Computed values

| compound | symmetry | case | functional | remark | result |
|---|---|---|---|---|---|
| eta2-AlCu | C2/m | +2.4% biaxial strain in (100), no Poisson relaxation | EAM (force field) | - | strain energy E$_{s}$ 16.39 meV/atom; half-trace of the in-plane stress tensor (compression negative) 7.240 GPa |
| HgZnS2 | P3m1 | -0.8% uniaxial strain along [0001] | DFT-PBE | - | strain energy E$_{s}$ 0.469 meV/atom; uniaxial stress σ (positive in tension) -0.721 GPa |
| indium aluminum oxide (InAlO$_{3}$) | R32 | -2% equibiaxial strain in (10$\bar{1}$0) | PET-MAD-S 1.6 (machine-learned potential) | - | strain energy E$_{s}$ 9.119 meV/atom; half-trace of the in-plane stress tensor (compression negative) -7.160 GPa |
| Co4GeSi3 | R3 | -1% uniaxial strain along [1-100] | DFT-PBE | - | strain energy E$_{s}$ 1.033 meV/atom; uniaxial stress σ (positive in tension) -2.787 GPa |
| tungsten mononitride | P6$_{3}$/mmc | +2.25% uniaxial strain parallel to [1$\bar{1}$00] | SevenNet-0 (machine-learned potential) | - | strain energy E$_{s}$ 5.081 meV/atom; uniaxial stress σ (positive in tension) 7.037 GPa |
| strontium zirconate | Cmcm | -2.25% equibiaxial strain in (001) | DFT-PBEsol | - | strain energy E$_{s}$ 12.41 meV/atom; half-trace of the in-plane stress tensor (compression negative) -6.160 GPa |
| cadmium iron selenide (CdFeSe$_{2}$) | Cm | +3% [001]/[010] shear strain | SevenNet-0 (machine-learned potential) | doubtful | strain energy E$_{s}$ 0.733 meV/atom; tangential stress 0.339 GPa |
| zinc blende indium phosphide | - | +1% equibiaxial strain in (001) | PBEsol+D3(BJ) | - | strain energy E$_{s}$ 1.368 meV/atom; half-trace of the in-plane stress tensor (compression negative) 0.864 GPa |
| ScPb2SbO6 | Fm-3m | -1% biaxial strain in the (111) plane | DFT-PBE | doubtful: the cells may differ in a second way, such as a distortion that only some of them made, so their differences needn't come from the stated change | strain energy E$_{s}$ 1.058 meV/atom; half-trace of the in-plane stress tensor (compression negative) -2.573 GPa |
| Pt$_{4}$GeSi$_{3}$ | Cmc2$_{1}$ | -1% equibiaxial strain in (001) | PET-OMAD-S (machine-learned potential) | - | strain energy E$_{s}$ 1.999 meV/atom; half-trace of the in-plane stress tensor (compression negative) -2.194 GPa |
| hafnium zirconium niobium nitride (Hf$_{3}$ZrNb$_{2}$N$_{6}$) | P3m1 | +2.4% equibiaxial strain in (0001) | DFT-PBE | doubtful | strain energy E$_{s}$ 15.99 meV/atom |
| Fe-Co-Ni compound FeCoNi$_{2}$ | Pmma | +0.8% equibiaxial strain in (001) | MACE-MPA-0 (machine-learned potential) | - | strain energy E$_{s}$ 1.624 meV/atom; half-trace of the in-plane stress tensor (compression negative) 2.862 GPa |
| Ni8GeSi7 | Pm | -1.5% biaxial strain in the (100) plane | SevenNet-0 (machine-learned potential) | - | strain energy E$_{s}$ 1.945 meV/atom; half-trace of the in-plane stress tensor (compression negative) -1.657 GPa |
| Mo4Se5Te3 | Pm | -1.5% biaxial strain in the (001) plane | r²SCAN+D3(BJ)-ATM | - | strain energy E$_{s}$ 6.219 meV/atom; half-trace of the in-plane stress tensor (compression negative) -2.977 GPa |
| vacancy-ordered double perovskite cesium platinum iodide | - | +2.4% equibiaxial strain in (001) | SevenNet-l3i5+D3(BJ) (machine-learned potential) | - | strain energy E$_{s}$ 1.727 meV/atom; half-trace of the in-plane stress tensor (compression negative) 0.270 GPa |
| orthorhombic germanium selenide | - | -2.4% biaxial strain in (100), no Poisson relaxation | DFT (LDA) | - | strain energy E$_{s}$ 10.68 meV/atom; half-trace of the in-plane stress tensor (compression negative) -3.277 GPa |